Within r²SCAN on HSE06 geometries, the As–F complex (As$_{\mathrm{Si}}$–F$_{\mathrm{i}}$) in α-quartz silica (P3$_{2}$21) (charge +1, spin 1/2, about C1 symmetry, nucleus: O with 2 Si at 1.65 Å, 1.93 Å from the atom with the most spin) is found to have a ¹⁷O quadrupolar coupling constant C$_{Q}$ of 7.21 MHz and a net unpaired spin inside the atomic Voronoi polyhedron of 0.407 electrons.
The W interstitial (W$_{\mathrm{i}}$) in baddeleyite-type hafnium oxide (charge +1, spin 1/2, about C1 symmetry, nucleus: O with 3 Hf at 2.03 to 2.12 Å, 2.93 Å from the atom with the most spin) was studied in r²SCAN on HSE06 geometries, where its ¹⁷O quadrupolar coupling constant C$_{Q}$ equals 0.76 MHz and its net unpaired spin inside the atomic Voronoi polyhedron equals 0.038 electrons.